Computed values

Formula & Case & Theory & Remark & Result \\
\hline
reaction Al(CH3)2(Cp)* → Al(CH3)2* + (Cp)* on Al-terminated D023-ZrAl3(110) & - & harmonic transition-state theory on rev-vdW-DF2 & this method missed its lab check on barriers; the barrier may be far too high, as the path may not begin at the reactant's lowest pose & log10 of the forward rate constant in s⁻¹ at 200 °C 8.5; log10 of the forward rate constant in s⁻¹ at 300 °C 9.3; log10 of the forward rate constant in s⁻¹ at 400 °C 9.8; log10(k_rev/s⁻¹) at 300 °C, per site at unit coverages 6.3; log10 of the reaction probability per gas-surface collision at 300 °C 0.0 \\
reaction Rh(acac)(cod)* + O* → Rh(acac)* + cyclo[CH(O)CH2CH2CHCHCH2CH2CH]* on Rh(100) & acac: acetylacetonate, cod: 1,5-cyclooctadiene & harmonic transition-state theory on rev-vdW-DF2 & this method missed its lab check on barriers; close to its periodic image, so may depend on the cell's size; only an estimate, as no saddle converged & log10 of the forward rate constant in site⁻¹ s⁻¹ at 200 °C and unit coverages -10.6; log10 of the forward rate constant in site⁻¹ s⁻¹ at 300 °C and unit coverages -6.5; log10 of the forward rate constant in site⁻¹ s⁻¹ at 400 °C and unit coverages -3.6; log10(k_rev/s⁻¹) at 300 °C, per site at unit coverages -3.0 \\
the reaction IrO3* → IrO2* + O* on Ir(100) & - & harmonic transition-state theory on r2SCAN+rVV10//rev-vdW-DF2 & the same calculation in rev-vdW-DF2 missed its lab check on barriers; no saddle, as the path falls straight to the products & log10 of the forward rate constant in s⁻¹ at 200 °C 12.3; log10 of the forward rate constant in s⁻¹ at 300 °C 12.4; log10 of the forward rate constant in s⁻¹ at 400 °C 12.4; log10(k_rev/s⁻¹) at 300 °C, per site at unit coverages 2.4 \\
the reaction CH3N(CH)CH2* → CH3NCH2* + CH* on Al-terminated NiAl(100) & - & harmonic transition-state theory on rev-vdW-DF2 & this method missed its lab check on barriers & log10 of the forward rate constant in s⁻¹ at 200 °C 2.6; log10 of the forward rate constant in s⁻¹ at 300 °C 4.7; log10 of the forward rate constant in s⁻¹ at 400 °C 6.1; log10(k_rev/s⁻¹) at 300 °C, per site at unit coverages -1.5 \\
dissociation of adsorbed SiH4 into adsorbed SiH3 and H on Cl-covered, Si-terminated tetragonal WSi2(112) (8.0 Cl nm⁻²) & slab cell with a surface area of 1.24 nm² & harmonic transition-state theory on r2SCAN+rVV10//rev-vdW-DF2 & the same calculation in rev-vdW-DF2 missed its lab check on clean surfaces' barriers; the surface itself rearranges; the layer rearranges into a lower form than its reference; the layer has a lower arrangement that the search missed; counts from the reactant's rearranged layer; may include a further rebuilding of the surface & log10 of the forward rate constant in s⁻¹ at 200 °C -5.8; log10 of the forward rate constant in s⁻¹ at 300 °C -2.9; log10 of the forward rate constant in s⁻¹ at 400 °C -0.8 \\
Co(CH2CHCH2)(CO)3* → Co(CO)3* + CH2CHCH2* step on a mixed Co/Si-terminated CoSi(100) slab carrying 5.1 co-adsorbed I per nm² & slab cell with a surface area of 1.56 nm² & harmonic transition-state theory on optB88-vdW//rev-vdW-DF2 & the same calculation in rev-vdW-DF2 missed its lab check on clean surfaces' barriers; may be too fast, as any rise to the separated fragments isn't counted & log10 of the forward rate constant in s⁻¹ at 200 °C 3.2; log10 of the forward rate constant in s⁻¹ at 300 °C 4.5; log10 of the forward rate constant in s⁻¹ at 400 °C 5.4 \\
the reaction Mo(OH)Cl4* → MoCl4* + OH* on Si-terminated Mo5Si3(110) & - & harmonic transition-state theory on optB88-vdW//rev-vdW-DF2 & the same calculation in rev-vdW-DF2 missed its lab check on barriers & log10 of the forward rate constant in s⁻¹ at 200 °C 10.8; log10 of the forward rate constant in s⁻¹ at 300 °C 11.2; log10 of the forward rate constant in s⁻¹ at 400 °C 11.6 \\
the reaction SiI3N(CH3)2* → N(CH3)2* + SiI3* on Si-terminated HfSi(210) (axes b < c < a) & - & harmonic transition-state theory on RPBE//rev-vdW-DF2 & an adsorbate has partly split; it probably has a faster way to split; only an estimate, as no saddle converged & log10 of the forward rate constant in s⁻¹ at 200 °C 6.6; log10 of the forward rate constant in s⁻¹ at 300 °C 7.5; log10 of the forward rate constant in s⁻¹ at 400 °C 8.2; log10(k_rev/s⁻¹) at 300 °C, per site at unit coverages 1.4 \\
MoF5* + Si* → MoF4* + SiF* step on Mo/Si-terminated MoSi2(110) (tetragonal phase) & - & harmonic transition-state theory on rev-vdW-DF2 & this method missed its lab check on barriers; a much lower path may exist & log10 of the forward rate constant in site⁻¹ s⁻¹ at 200 °C and unit coverages 0.9; log10 of the forward rate constant in site⁻¹ s⁻¹ at 300 °C and unit coverages 3.0; log10 of the forward rate constant in site⁻¹ s⁻¹ at 400 °C and unit coverages 4.5; log10(k_rev/s⁻¹) at 300 °C, per site at unit coverages -4.3 \\
CH3CH2CH2C* → CH3CH2CHC* + H* on Al/Cu-terminated η2-CuAl(001) (axes b < c < a) & - & harmonic transition-state theory on rev-vdW-DF2 & this method missed its lab check on barriers & log10 of the forward rate constant in s⁻¹ at 200 °C 2.5; log10 of the forward rate constant in s⁻¹ at 300 °C 4.4; log10 of the forward rate constant in s⁻¹ at 400 °C 5.7; log10(k_rev/s⁻¹) at 300 °C, per site at unit coverages 7.7 \\
the reaction cyclo[CH(SiI3)CHCHCHCH]* → (Cp)* + SiI3* on Co/Si-terminated CoSi2(110) & - & harmonic transition-state theory on optB88-vdW//rev-vdW-DF2 & the same calculation in rev-vdW-DF2 missed its lab check on barriers & log10 of the forward rate constant in s⁻¹ at 200 °C 6.7; log10 of the forward rate constant in s⁻¹ at 300 °C 8.1; log10 of the forward rate constant in s⁻¹ at 400 °C 9.1; log10(k_rev/s⁻¹) at 300 °C, per site at unit coverages -1.7; log10 of the reaction probability per gas-surface collision at 300 °C 0.0 \\
elementary step CCHCHCCO* + * → CCHCHC* + CO* on Pt(111) & - & harmonic transition-state theory on optB88-vdW//rev-vdW-DF2 & the same calculation in rev-vdW-DF2 missed its lab check on barriers & log10 of the forward rate constant in s⁻¹ at 200 °C 3.4; log10 of the forward rate constant in s⁻¹ at 300 °C 5.1; log10 of the forward rate constant in s⁻¹ at 400 °C 6.3; log10(k_rev/s⁻¹) at 300 °C, per site at unit coverages -0.1 \\
reaction SiH3N(CH3)2* → N(CH3)2* + SiH3* on Si-terminated PtSi(011) (axes b < a < c) precovered with 3.8 PF3 per nm² & slab cell with a surface area of 1.58 nm² & harmonic transition-state theory on rev-vdW-DF2 & this method missed its lab check on clean surfaces' barriers; the layer rearranges into a lower form than its reference; the barrier may be far too high, as the path may not begin at the reactant's lowest pose; counts from the reactant's rearranged layer; the top may be too high, as its layer is in a higher form than the reactant's; may be too fast, as any rise to the separated fragments isn't counted & log10 of the forward rate constant in s⁻¹ at 200 °C 0.8; log10 of the forward rate constant in s⁻¹ at 300 °C 2.9; log10 of the forward rate constant in s⁻¹ at 400 °C 4.3 \\
CH3CH2I(a) → CH2CH2I(a) + H(a) on the Mo(110) surface with a preadsorbed bromine density of 5.3 atoms/nm² & slab cell with a surface area of 1.12 nm² & harmonic transition-state theory on optB88-vdW//rev-vdW-DF2 & the same calculation in rev-vdW-DF2 missed its lab check on clean surfaces' barriers; the layer rearranges into a higher form than its reference, and a lower one may exist; the saddle is mainly another motion than the bond's breaking; further bonds break past the saddle & log10 of the forward rate constant in s⁻¹ at 200 °C 11.0; log10 of the forward rate constant in s⁻¹ at 300 °C 11.4; log10 of the forward rate constant in s⁻¹ at 400 °C 11.6 \\
reaction Ru(chd)(CO)* → Ru(chd)* + CO* on Ru(0001) & chd: 1,3-cyclohexadiene & harmonic transition-state theory on r2SCAN+rVV10//rev-vdW-DF2 & the same calculation in rev-vdW-DF2 missed its lab check on barriers; an adsorbate's ring lies on the surface, and has nearly left its metal & log10 of the forward rate constant in s⁻¹ at 200 °C 6.5; log10 of the forward rate constant in s⁻¹ at 300 °C 7.8; log10 of the forward rate constant in s⁻¹ at 400 °C 8.8 \\
dissociation of Ta(CH3)3Cl2* into Ta(CH3)2Cl2* and CH3* on the Al-terminated Al3Ta(110) slab precovered by CH3CH(CH2)CH3 at 3.6 per nm² & slab cell with a surface area of 1.4 nm² & harmonic transition-state theory on rev-vdW-DF2 & this method missed its lab check on clean surfaces' barriers; may be too fast, as any rise to the separated fragments isn't counted; DFT didn't follow the whole path & log10 of the forward rate constant in s⁻¹ at 200 °C -0.6; log10 of the forward rate constant in s⁻¹ at 300 °C 1.6; log10 of the forward rate constant in s⁻¹ at 400 °C 3.1; common logarithm of the reaction probability per surface collision from the gas phase at 300 °C, layer blocking not included -12.5 \\
surface reaction SiHCl3* → SiCl3* + H* on the silicon-terminated (111) face of C54-phase TiSi2 at an initial C6H6 coverage of 1.7 per nm² & slab cell with a surface area of 1.82 nm² & harmonic transition-state theory on r2SCAN+rVV10//rev-vdW-DF2 & the same calculation in rev-vdW-DF2 missed its lab check on clean surfaces' barriers; an adsorbed state may be short-lived; no saddle, as the path falls straight to the products; may be too fast, as any rise to the separated fragments isn't counted & log10 of the forward rate constant in s⁻¹ at 200 °C 12.1; log10 of the forward rate constant in s⁻¹ at 300 °C 12.1; log10 of the forward rate constant in s⁻¹ at 400 °C 12.1 \\
cleavage of CCCHC(C)O* into CCCHCC* and O* on the Al/Cu-terminated (101) surface of θ-phase CuAl2 & - & harmonic transition-state theory on rev-vdW-DF2 & this method missed its lab check on barriers; the surface itself rearranges; a much lower path may exist & log10 of the forward rate constant in s⁻¹ at 200 °C 0.5; log10 of the forward rate constant in s⁻¹ at 300 °C 2.8; log10 of the forward rate constant in s⁻¹ at 400 °C 4.3; log10(k_rev/s⁻¹) at 300 °C, per site at unit coverages -4.6 \\
the reaction Ta(NH3)Cp(CO)* → Ta(NH3)(Cp)* + CO* on N-terminated ε-TaN(10-11) & - & harmonic transition-state theory on r2SCAN+rVV10//rev-vdW-DF2 & the same calculation in rev-vdW-DF2 missed its lab check on barriers & log10 of the forward rate constant in s⁻¹ at 200 °C 3.2; log10 of the forward rate constant in s⁻¹ at 300 °C 4.9; log10 of the forward rate constant in s⁻¹ at 400 °C 6.0; log10(k_rev/s⁻¹) at 300 °C, per site at unit coverages 11.9 \\
Cl elimination from adsorbed IrCl(CO)3 to adsorbed Ir(CO)3 on Si-terminated IrSi(011) (lattice axes b < a < c) carrying 7.6 I/nm² & slab cell with a surface area of 1.57 nm² & harmonic transition-state theory on optB88-vdW//rev-vdW-DF2 & the same calculation in rev-vdW-DF2 missed its lab check on clean surfaces' barriers; the saddle has no imaginary mode on a rigid slab; the layer rearranges into a higher form than its reference, and a lower one may exist; may be too fast, as any rise to the separated fragments isn't counted & log10 of the forward rate constant in s⁻¹ at 200 °C -17.1; log10 of the forward rate constant in s⁻¹ at 300 °C -12.3; log10 of the forward rate constant in s⁻¹ at 400 °C -8.9; common logarithm of the reaction probability per surface collision from the gas phase at 300 °C, layer blocking not included -23.3 \\
AlH(CH3)2Cl* → AlH(CH3)2* + Cl* on the Al-terminated Ni2Al3(10-11) surface & - & harmonic transition-state theory on RPBE//rev-vdW-DF2 & an earlier saddle may be higher & log10 of the forward rate constant in s⁻¹ at 200 °C 10.4; log10 of the forward rate constant in s⁻¹ at 300 °C 10.7; log10 of the forward rate constant in s⁻¹ at 400 °C 11.0; log10(k_rev/s⁻¹) at 300 °C, per site at unit coverages 8.3 \\
reaction Si2Cl6* → 2 SiCl3* on Ni-terminated δ-Ni2Si(100) (axes b < a < c) precovered with 13.4 Si per nm² & slab cell with a surface area of 1.05 nm² & harmonic transition-state theory on optB88-vdW//rev-vdW-DF2 & the same calculation in rev-vdW-DF2 missed its lab check on clean surfaces' barriers; a lower path, on which other bonds change too, may exist; only an estimate, as no saddle converged & log10 of the forward rate constant in s⁻¹ at 200 °C 4.7; log10 of the forward rate constant in s⁻¹ at 300 °C 6.1; log10 of the forward rate constant in s⁻¹ at 400 °C 7.1; log10 of the reaction probability per gas-surface collision at 300 °C -4.6 \\
the reaction RuCl(CO)3* + AlH3Cl* → RuHCl(CO)3* + AlH2Cl* on Al/Ru-terminated RuAl(110) & - & harmonic transition-state theory on r2SCAN+rVV10//rev-vdW-DF2 & the same calculation in rev-vdW-DF2 missed its lab check on barriers; the slab's lower magnetic state isn't used; further bonds break past the saddle & log10 of the forward rate constant in site⁻¹ s⁻¹ at 200 °C and unit coverages 3.7; log10 of the forward rate constant in site⁻¹ s⁻¹ at 300 °C and unit coverages 5.6; log10 of the forward rate constant in site⁻¹ s⁻¹ at 400 °C and unit coverages 6.8; log10(k_rev/s⁻¹) at 300 °C, per site at unit coverages 1.1 \\
Ta(CH3)3Cl2(ads) → Ta(CH2)(CH3)2Cl2(ads) + H(ads) on TaSi2(10-12) (Si termination, Cl precoverage 7.9 nm⁻²) & slab cell with a surface area of 1.53 nm² & harmonic transition-state theory on r2SCAN+rVV10//rev-vdW-DF2 & the same calculation in rev-vdW-DF2 missed its lab check on clean surfaces' barriers; the surface itself rearranges; the layer rearranges into a lower form than its reference; counts from the reactant's rearranged layer; the top may be too high, as its layer is in a higher form than the reactant's; may include a further rebuilding of the surface; may be too fast, as any rise to the separated fragments isn't counted & log10 of the forward rate constant in s⁻¹ at 200 °C -12.8; log10 of the forward rate constant in s⁻¹ at 300 °C -8.6; log10 of the forward rate constant in s⁻¹ at 400 °C -5.6 \\